| formula | symmetry | system | theory | remark | surface energy [J/m²] |
|---|---|---|---|---|---|
| lithium selenogallate (LiGaSe$_2$) | P4$_1$2$_1$2, no. 92 | (502) slab | r²SCAN+rVV10 | perhaps lowered by a distortion | 0.53 |
| double perovskite FeMn$_2$SbO$_6$ | - | (11-2) slab | r²SCAN+U | - | 1.25 |
| CdAg$_2$SiTeSe$_3$ | Cm, no. 8 | (001) slab | r²SCAN+rVV10 | may be polar | 0.88 |
| In$_3$AgPdRh$_4$Mn$_3$ | P4/nmm, no. 129 | (001) slab | r²SCAN | - | 0.98 |